DFT results

Calculations on Y3Si2 (Immm) with r²SCAN yield a mean imaginary part of the interband dielectric function from 800 to 2500 nm of 26.